## P on Si's site with added H near the interface of SiO2 on the polar faces of 4H-SiC, 0.8 Å into the 4H-SiC from interface 1, the Si face, (0001), of 4H-SiC against SiO2
HSE results
remark: one site in one model; its depth differs with its charge; this method missed its lab check
transition level above valence band of 4H-SiC (+1/0): 2.58 eV